Calculated properties

crystal, space group, case, functional, remark, result
monoclinic WP2, -, "(1 1 0)-oriented surface, 8.7 Å film", DFT-HSE06, -, DOS near EF (about ±0.2 eV) 0.321 states/eV per atom
Ti3GaC, C2/m, "(1 1 0)-oriented surface, 8.9 Å film", DFT-HSE06, -, DOS near EF (about ±0.2 eV) 0.439 states/eV per atom
SrZn, Pnma, "(0 0 1)-oriented surface, 6.2 Å film", DFT-PBEsol, doubtful, DOS near EF (about ±0.2 eV) 0.724 states/eV per atom
tetragonal CrB, -, "(1 0 0)-oriented surface, 5.8 Å film", DFT-PBEsol, -, DOS near EF (about ±0.2 eV) 0.745 states/eV per atom; near-EF spin polarization 9.02 %; largest single-site spin moment (m_max) 1.351 Bohr magnetons
Sr4RhAg, -, "(010)-oriented slab, about 14 Å thick (on the ordered crystal's own axes), with La for the outermost Sr", DFT-r2SCAN, -, DOS near EF (about ±0.2 eV) 0.828 states/eV per atom
Cu3Ge, Pm-3m, "(3 1 1)-oriented surface, 11.0 Å film", HISS, -, DOS near EF (about ±0.2 eV) 0.268 states/eV per atom
In3Se, R-3m, "(11-20) surface, 5.9 Å film", DFT-PBEsol, -, DOS near EF (about ±0.2 eV) 0.281 states/eV per atom
SrGaSb, Pnma, "(1 1 0)-oriented surface, 8.3 Å film", DFT-PBEsol, -, DOS near EF (about ±0.2 eV) 0.213 states/eV per atom
Nb4Rh, R-3m, "(11-20)-oriented surface, 9.1 Å film", DFT-HSE06, -, DOS near EF (about ±0.2 eV) 0.776 states/eV per atom
CaIn2Ir4Ge4, -, "(001)-oriented slab, about 13 Å thick (on the ordered crystal's own axes), with Si for the outermost Ge", DFT-HSE06, -, DOS near EF (about ±0.2 eV) 0.270 states/eV per atom
Co5CuGa4, P4/mmm, -, DFT-HSE06, -, DOS near EF (about ±0.2 eV) 0.302 states/eV per atom; near-EF spin polarization -12.81 %; largest single-site spin moment (m_max) 1.835 Bohr magnetons
Y5Bi4Se, I4/m, "(1 0 0)-oriented surface, 19.4 Å film", DFT-PBEsol, doubtful, DOS near EF (about ±0.2 eV) 0.313 states/eV per atom